Simulation summary

When orthorhombic Li1 Se1 Tl1 (Pnma, No. 62) is calculated with HSE06, the ΔE_f is -0.8 eV/atom.
When hexagonal As2 Ca1 W1 (P6₃/mmc, No. 194) is calculated with r2SCAN, the ΔE_f is -0.6 eV/atom.
When monoclinic La6 Pt1 Ru1 (P2₁/m, No. 11) is calculated with PBEsol, the ΔE_f is -0.4 eV/atom.
When hexagonal Ca1 O1 (P6₃/mmc, No. 194) is calculated with r2SCAN, the ΔE_f is -3.1 eV/atom. Measurements on Ca1 O1 (NaCl type, Fm-3m) find a formation enthalpy of -635.5 kJ/mol.
When Ti2ReIn (Fm-3m) is calculated with r2SCAN, the ΔE_f is -0.3 eV/atom.
When PdPtSeBr2 (Cm) is calculated with r2SCAN+rVV10, the ΔE_f is -0.4 eV/atom.
We ran optB86b-vdW on tetragonal Li1 P1 S4 Zn1 (I-4, No. 82) and found that its ΔE_f is -0.7 eV/atom.
We ran r2SCAN+rVV10 on monoclinic Br1 Cl6 Cs1 Zr1 (C2/m, No. 12) and found that its ΔE_f is -1.8 eV/atom.